Task: estimate the HSEsol result for Sn$_4$CuPd$_2$ (#166) (+3.6% shear strain between [0001] and [1-100]).
Answer: computed energy band gap 0.00 eV

Task: estimate the DFT-LDA result for KMg4Sb3 (P4/mmm).
Answer: lowest zone-center optical phonon frequency (negative if imaginary) 53.85 cm^-1